Computed values

At the r2SCAN+rVV10 level, Ba<sub>3</sub>Sn<sub>2</sub>P<sub>4</sub> (C2/c) shows a Sn-site V<sub>zz</sub> of 12.6 ×10²¹ V/m² and an asymmetry parameter of the electric field gradient at Sn of 0.94.
According to DFT (r2SCAN), HfNbRu2 (P4/mmm) has a Hf-site V<sub>zz</sub> of 2.36 ×10²¹ V/m², an asymmetry parameter of the electric field gradient at Hf of 0.00, an absolute value of eQV_zz/h at the hafnium nucleus of 192 MHz, a highest-frequency Hf NQR line of 41.2 MHz, a Nb-site V<sub>zz</sub> of -0.13 ×10²¹ V/m² and an asymmetry parameter of the electric field gradient at Nb of 0.00.
According to DFT (r2SCAN), LaRhSb (Pnma) has a La-site V<sub>zz</sub> of 3.02 ×10²¹ V/m², an asymmetry parameter of the electric field gradient at La of 0.03, an absolute value of eQV_zz/h at the lanthanum nucleus of 15.0 MHz, a highest-frequency La NQR line of 3.22 MHz, a Rh-site V<sub>zz</sub> of 4.46 ×10²¹ V/m² and an asymmetry parameter of the electric field gradient at Rh of 0.71.
According to DFT (r2SCAN), CaYMgAg (P4mm) has a Ca-site V<sub>zz</sub> of -0.49 ×10²¹ V/m², an asymmetry parameter of the electric field gradient at Ca of 0.00, an absolute value of eQV_zz/h at the calcium nucleus of 0.488 MHz, a highest-frequency Ca NQR line of 0.105 MHz, an Y-site V<sub>zz</sub> of 2.13 ×10²¹ V/m² and an asymmetry parameter of the electric field gradient at Y of 0.00.
At the DFT (r2SCAN) level, La<sub>2</sub>FeN<sub>2</sub> (I4/mmm) shows a La-site V<sub>zz</sub> of 13.6 ×10²¹ V/m², an asymmetry parameter of the electric field gradient at La of 0.00, an absolute value of eQV_zz/h at the lanthanum nucleus of 67.9 MHz, a highest-frequency La NQR line of 14.5 MHz, a Fe-site V<sub>zz</sub> of -8.44 ×10²¹ V/m² and an asymmetry parameter of the electric field gradient at Fe of 0.00.
According to r2SCAN+rVV10, K<sub>2</sub>HgPdBr<sub>6</sub> (P2<sub>1</sub>/c) has a K-site V<sub>zz</sub> of -0.82 ×10²¹ V/m², an asymmetry parameter of the electric field gradient at K of 0.59, an absolute value of eQV_zz/h at the potassium nucleus of 1.19 MHz and a highest-frequency K NQR line of 0.629 MHz.
According to r2SCAN+rVV10, CsPbBr3 (P4/mbm) has a Cs-site V<sub>zz</sub> of 6.04 ×10²¹ V/m², an asymmetry parameter of the electric field gradient at Cs of 0.59, an absolute value of eQV_zz/h at the cesium nucleus of 0.501 MHz, a highest-frequency Cs NQR line of 0.103 MHz, a Pb-site V<sub>zz</sub> of 3.43 ×10²¹ V/m² and an asymmetry parameter of the electric field gradient at Pb of 0.00.
According to DFT (r2SCAN), La2PdPt3Sb4 (P-4m2) has a La-site V<sub>zz</sub> of -0.82 ×10²¹ V/m², an asymmetry parameter of the electric field gradient at La of 0.95, an absolute value of eQV_zz/h at the lanthanum nucleus of 4.10 MHz, a highest-frequency La NQR line of 0.794 MHz, a Pd-site V<sub>zz</sub> of -2.37 ×10²¹ V/m² and an asymmetry parameter of the electric field gradient at Pd of 0.00.
At the r2SCAN+rVV10 level, TlCdRhCl6 (P312) shows a Cl-site V<sub>zz</sub> of 16.8 ×10²¹ V/m², an asymmetry parameter of the electric field gradient at Cl of 0.76, an absolute value of eQV_zz/h at the chlorine nucleus of 33.1 MHz and a highest-frequency Cl NQR line of 18.1 MHz.
According to DFT (r2SCAN), Sr<sub>2</sub>Rh<sub>4</sub>Sb<sub>3</sub> (Cmce) has a Sr-site V<sub>zz</sub> of 3.34 ×10²¹ V/m², an asymmetry parameter of the electric field gradient at Sr of 0.17, an absolute value of eQV_zz/h at the strontium nucleus of 24.6 MHz and a highest-frequency Sr NQR line of 4.10 MHz.
At the r2SCAN+rVV10 level, Tl<sub>5</sub>ScS<sub>4</sub> (C2/m) shows a Sc-site V<sub>zz</sub> of -0.64 ×10²¹ V/m², an asymmetry parameter of the electric field gradient at Sc of 0.56, an absolute value of eQV_zz/h at the scandium nucleus of 3.43 MHz and a highest-frequency Sc NQR line of 0.710 MHz.
According to DFT (r2SCAN), Tl<sub>3</sub>WO<sub>7</sub> (Cmcm) has a W-site V<sub>zz</sub> of -4.15 ×10²¹ V/m² and an asymmetry parameter of the electric field gradient at W of 0.99.
According to DFT (r2SCAN), Y<sub>6</sub>CuAl<sub>2</sub> (P4<sub>2</sub>/mnm) has a Cu-site V<sub>zz</sub> of 0.71 ×10²¹ V/m², an asymmetry parameter of the electric field gradient at Cu of 0.94, an absolute value of eQV_zz/h at the copper nucleus of 3.80 MHz, a highest-frequency Cu NQR line of 2.16 MHz, an Al-site V<sub>zz</sub> of -0.61 ×10²¹ V/m² and an asymmetry parameter of the electric field gradient at Al of 0.04.
At the DFT (r2SCAN) level, In<sub>3</sub>HfF<sub>7</sub> (Cm) shows a Hf-site V<sub>zz</sub> of 4.50 ×10²¹ V/m², an asymmetry parameter of the electric field gradient at Hf of 0.98, an absolute value of eQV_zz/h at the hafnium nucleus of 366 MHz and a highest-frequency Hf NQR line of 70.4 MHz.
According to DFT (r2SCAN), Fe<sub>2</sub>NiPd<sub>6</sub> (Fmmm) has a Fe-site V<sub>zz</sub> of -1.05 ×10²¹ V/m², an asymmetry parameter of the electric field gradient at Fe of 0.63, a Ni-site V<sub>zz</sub> of 0.71 ×10²¹ V/m², an asymmetry parameter of the electric field gradient at Ni of 1, an absolute value of eQV_zz/h at the nickel nucleus of 2.77 MHz and a highest-frequency Ni NQR line of 1.60 MHz.
At the r2SCAN+rVV10 level, K<sub>3</sub>SnIrCl<sub>8</sub> (Pmn2<sub>1</sub>) shows a Sn-site V<sub>zz</sub> of -29.9 ×10²¹ V/m² and an asymmetry parameter of the electric field gradient at Sn of 0.13.